Simulation summary

Calculations on Pd₄Hg₃ (No. 71) with HSE06 yield a calculated band gap of 0.00 eV.
Calculations on Hg replacing Al in Zr₆RhAl₂ (No. 189) (substituted fraction x = 1/6) with mBEEF (remark: doubtful: it includes the strain energy of another functional's geometry) yield an energy of substitution of 0.53 eV.
With r2SCAN, we obtain for LaCoSi₃(1 0 0) (No. 107) (8.3 Å thick film) a mean NN distance of 2.420 Å, a vertical distance between the film's topmost and bottommost nuclei of 6.285 Å and a shortest interatomic distance of 2.190 Å.
Calculations on a neutral Li interstitial in MoO₃ (No. 52) (32-atom simulation cell) with r2SCAN yield a maximum host-atom displacement of 0.334 Å.
With PBEsol, we obtain for LiCuIn₄AsPS₄ (No. 31) a formation energy from the elements of -0.52 eV/atom.
With SG4, we obtain for the (110) surface of Co4AgAl5 (P4/mmm) (4.0 Å film) an electron work function of 4.68 eV.
With LDA, we obtain for a neutral F-site vacancy in KTe₃O₆F (No. 148) (44-atom simulation cell) (remark: doubtful: the moment doesn't fit the electron count, so bands are partly filled on this k-mesh) a net magnetic moment of the simulation cell (spin only) of 0.555 μ_B and a highest spin moment of any atom of 0.040 μ_B.
With rVV10, we obtain for Ga substituting for Si in CdI2-type SiS2 (P-3m1) (1 in 9) a calculated largest eigenvalue gap in the neighborhood of the Fermi level of 1.116 eV and a calculated highest occupied to lowest unoccupied eigenvalue gap of 0.000 eV.
Calculations on La₃SnSb₂(1 0 0) (No. 71) (9.0 Å thick film) with HSE12s (remark: doubtful: it includes the strain energy of another functional's geometry) yield a surface energy γ of 0.90 J m-2.
Calculations on SiTe (No. 164) with LDA (remark: doubtful) yield a DOS within ~0.4 eV of EF of 0.177 states/eV per atom.
With SOGGA, we obtain for Ba3ZnInGe2 (C2/c) a DOS within ~0.4 eV of EF of 0.633 states/eV per atom.
With BEEF-vdW, we obtain for SrN(0 0 1) (No. 12) (13.3 Å thick film) (remark: doubtful: it includes the strain energy of another functional's geometry) a surface energy γ of 0.53 J m-2.
Calculations on Ag replacing Hg (site 3 of 5) in Hg₅ZnTe₆ (No. 156) (substituted fraction x = 1/15) with PBEsol yield a calculated highest occupied to lowest unoccupied eigenvalue gap of 0.000 eV.
With PBEsol, we obtain for HfTi₂N₂(1 0 0) (No. 71) (6.2 Å thick film) a DOS within ~0.2 eV of EF of 0.750 states/eV per atom.
Calculations on a neutral Ga-on-Al antisite in ZrGa2Al (I-4m2) (36-atom cell) with PBEsol yield a DOS within ~0.4 eV of EF of 0.307 states/eV per atom.
Calculations on Br replacing S (3-fold site) in lacunar spinel Ti₄GaS₈ (12.5% Br substitution) with LDA yield a DOS within ~0.4 eV of EF of 0.693 states/eV per atom.
Calculations on Nb₆Mo(1 0 0) (No. 12) (5.1 Å thick film) with r2SCAN+SOC yield a surface energy γ of 2.53 J m-2.
With r2SCAN, we obtain for a neutral S-on-Cu antisite defect in CsCuS (No. 63) (36-atom simulation cell) a maximum host-atom displacement of 0.366 Å.
With PBEsol, we obtain for FeCo₄Ni₈(1 0 0) (No. 12) (7.8 Å thick film) a surface energy γ of 2.97 J m-2.
Calculations on Ir₆SnGe₂B₆ (No. 69) with r2SCAN yield a DOS within ~0.4 eV of EF of 0.340 states/eV per atom and an energy of mixing ΔE_mix (reference states: Ir₂GeB₂ and Ir₂SnB₂, both in space group I4/mmm) of 10.24 meV atom⁻¹.
With PBEsol, we obtain for Sr₅Ga₂(0 0 1) (No. 15) (12.1 Å thick film) a DOS within ~0.2 eV of EF of 1.229 states/eV per atom.
With r2SCAN, we obtain for Mg₇InCu₂Ga₂ (No. 23) (two dopants in close proximity) a DOS within ~0.4 eV of EF of 0.346 states/eV per atom.
With HSE03, we obtain for a freestanding sheet of GeTe (No. 19) (2 ML) a conduction band minimum below the vacuum level of 3.92 eV. As measured, GeTe (R3m) has an electron affinity of 4.2 eV (2e+20 carriers per cm³, from Al-Al2O3-GeTe junction, tunnelling).
With HSE12s, we obtain for FeBi₂SnO₆(0 1 0) (No. 14) (9.0 Å thick film) an ionisation energy of 6.23 eV.